Calculated properties

B-site ordered inverse spinel Fe2NiO4(110) [P4122] | DFT-r2SCAN | ionization potential 5.10 eV
Li4MoO5 [C2/c], (111) surface | r2SCAN+U | ionization potential 5.61 eV
Nb6I13F(010) [Cc] | r2SCAN+rVV10 | ionization potential 5.28 eV
InAgTe2(110) [I-42d] | DFT-r2SCAN | ionization potential 5.37 eV
WCo3N4(010) [Pmn21] | DFT-r2SCAN | ionization potential 4.86 eV
Sr2Ca5Cd2Se3S6 [P-3m1], (01-16) surface | r2SCAN+rVV10 | ionization potential 4.38 eV
orthorhombic VInO4(011) | r2SCAN+rVV10 | ionization potential 7.94 eV
phenacite-type WLi2O4(21-31) | DFT-r2SCAN | ionization potential 7.28 eV
Na6O7C2(0001) [R-3] | DFT-r2SCAN | ionization potential 3.89 eV
TiCuLaSrO6(001) [P2/c] | DFT-r2SCAN | ionization potential 5.61 eV
HfTh3O8(111) [Pm-3m] | DFT-r2SCAN | ionization potential 6.02 eV
Re2CaO8(0001) [P-3m1] | DFT-r2SCAN | ionization potential 9.24 eV
GaSnSbO6 [P42nm], (110) surface | DFT-r2SCAN | ionization potential 7.63 eV
PbB2O4(001) [Pbcn] | DFT-r2SCAN | ionization potential 5.56 eV
SrGeOSe2 [P212121], (102) surface | r2SCAN+rVV10 | ionization potential 5.87 eV
InSeS(010) [P21/c] | r2SCAN+rVV10 | ionization potential 6.03 eV
Ti4Sr3Cs2O11F2(100) [Fmm2] | r2SCAN+rVV10 | ionization potential 2.61 eV
HfRhAl6Ag8F32(201) [P-1] | DFT-r2SCAN | ionization potential 5.78 eV
In2ScTl3Se6(001) [C2/m] | r2SCAN+rVV10 | ionization potential 4.19 eV
AgI(100) [C2/c] | r2SCAN+rVV10 | ionization potential 5.20 eV
Sr2LiSbTe(10-10) [P63/mmc] | r2SCAN+rVV10 | ionization potential 3.65 eV
Sc6Au7LuO14(11-20) [P63/m] | DFT-r2SCAN | ionization potential 5.03 eV
Ta2CrAlO8(010) [Cmm2] | DFT-r2SCAN | ionization potential 6.53 eV
SnSi2O5(010) [P21/c] | DFT-r2SCAN | ionization potential 5.34 eV